Simulation summary

compound & symmetry & method & calculated Eg (direct) [eV] \\
\hline
AgVMoO₅(TeO₃) & #14 & HSE & 3.94 \\